r2SCAN+rVV10 predicts that the reaction AsH3(g) → AsH2* + H* (dissociative adsorption) at two neighbouring top atoms (bare Si and bare Si) on otherwise H-covered Si(111) (1.15 nm² cell) has a zero-point energy correction to the activation energy from the adsorbed state of -0.03 eV, a zero-point vibrational energy (ZPVE) correction to the TS energy, relative to the separated reactants of 0.03 eV, a change in the pre-reaction adsorption energy on including ZPE of 0.06 eV and a difference in zero-point energy between the product and the separated reactants (product minus reactants) of 0.06 eV.

r2SCAN+rVV10 predicts that the reaction O-H* + O-SiCl3* → (O)2SiCl2* + HCl (later ligand exchange; following O-H* + SiCl4 → O-SiCl3* + HCl; the grafted Si is bonded to one O of the surface) on a-SiO2 surface, OH coverage 4.1 nm⁻² (1.45 nm² surface cell) (remark: one patch of a glass that a learned potential made) has a ZPE contribution to the activation energy of -0.10 eV and a zero-point correction to ΔE_rxn, to the separated products of -0.12 eV.